Within r²SCAN+rVV10, SnCl4 adsorbed on Si(110) surface with each topmost Si atom capped by one hydrogen atom (A = 1.25 nm² per cell) is found to have a shortest adsorbate–surface Sn–H distance (Sn of the adsorbate, H of the surface) of 3.23 Å.